First-principles data

compound  symmetry  method  result
Mg3ZnO4  R-3m  DFT-r2SCAN  mean Bader charge (Mg) 1.74 e; mean Bader charge (Zn) 1.32 e; mean Bader charge (O) -1.64 e
orthorhombic Sc₂HfPt₃Ge₃  Amm2  DFT-r2SCAN  electrons per atom (filled shells, Ge 4s) 1.4; band centre from the Fermi level (filled shells, Ge 4s) -9.72 eV; electrons per atom (filled shells, Ge 4p) 3.2; band centre from the Fermi level (filled shells, Ge 4p) -3.90 eV